Computed values

Within PBEsol ΔSCF on r2SCAN+rVV10 geometries, a surface Al atom (bonded to F and 4 O, and to C of the adsorbate; 1.7 Å below the adsorbate-free surface's top heavy atom) beside intact adsorbed Pt(MeCp)Me3 on a-Al2O3 (7.2 F/nm²) (surface coverage 0.90 nm⁻²) (remark: its lab check passed, but had no case like this; one small patch, and a learned potential made the glass; the surface is metastable, as it has a lower form) is found to have a ΔE_B(Al 2p3/2) relative to the substrate line of 0.14 eV.

Within HSE06 ΔSCF on r2SCAN+rVV10 geometries, a surface Al atom (bonded to F and 3 N; 1.7 Å below the adsorbate-free surface's top heavy atom) beside intact adsorbed InMe3 on (0001) surface of AlN with three fluorine atoms for every four outermost aluminum atoms (surface coverage 1.00 nm⁻²) (remark: its lab check passed, but had no case like this; the slab has an unscreened polarization field; partly dissociated, with a bond stretched by over 18%; the slab's own field lowers the top's lines by roughly 0.55 eV against the substrate's; at best metastable, as a reacted form is lower; a bond of the surface opens) is found to have a ΔE_B(Al 2p3/2) relative to the substrate line of -0.48 eV.

An Al atom (bonded to 2 C and Cl, and to O of the surface) of intact adsorbed AlMe2Cl on non-crystalline Si2N2O with 1.7 NH2, 3.4 OH and 3.4 NH terminations per nm² (surface coverage 0.85 nm⁻²) was studied in r2SCAN ΔSCF on r2SCAN+rVV10 geometries (remark: not checked against measurements; one small patch, and a learned potential made the glass; the surface is metastable, as it has a lower form), where its Al 2p3/2 core-electron binding energy shift (ΔCEBE) relative to Al attached to 2 C and Cl in an isolated (CH3)2AlCl molecule equals -2.01 eV, its initial-state effect on the Al 2p3/2 BE shift relative to the Al atom bonded to 2 C and Cl in AlMe2Cl vapor equals -0.95 eV and its screening contribution to the Al 2p3/2 CLS relative to gas-phase DMACl (Al bonded to 2 C and Cl) equals -1.06 eV.

An Al atom (in C4H10Al; bonded to 2 C, and to Ge of the surface) of reacted AlEt3 (split into C4H10Al (on Ge) and C2H5 (on Ge)) on adsorbate-free Ge(100) with buckled Ge-Ge dimers in a p(2×2) arrangement (surface coverage 0.78 nm⁻²) was studied in PBEsol ΔSCF on r2SCAN+rVV10 geometries (remark: not checked against measurements; other products may be lower), where its Al 2p3/2 core-electron binding energy shift (ΔCEBE) from Al attached to 3 C in gaseous Al(C2H5)3 equals -1.17 eV.

Within PBEsol ΔSCF on r2SCAN+rVV10 geometries, an Al atom (in C6H19AlN3; bonded to 3 N, and to O of the surface) of reacted Al(NMe2)3 (turned into C6H19AlN3 (with H from the slab, on Hf and O)) on amorphous HfO2 with 6.7 OH per nm² (coverage 0.84 per nm²) (remark: not checked against measurements; one small patch, and a learned potential made the glass; other products may be lower) is found to have a core-level Al 2p3/2 binding-energy shift (relative to Al bonded to 3 N in gaseous Al(NMe2)3) of -0.05 eV.